DFT results

We ran MACE-MPA-0 (machine-learned potential) on ordered In0.75Ga0.25P (space group #65) and found that its volume is 20.1 Å^3/atom.
When W2Re (space group #69) (+2% biaxial strain in the (001) plane) is calculated with SevenNet-l3i5 (machine-learned potential), the volume is 16.2 Å^3/atom.
We ran DFT-PBE on YGaN2 (space group P3m1) (at 3 GPa) and found that its volume is 14.8 Å^3/atom.
When ordered ZnSe0.5Te0.5 (space group #160) is calculated with DFT-PBEsol, the volume is 25.2 Å^3/atom.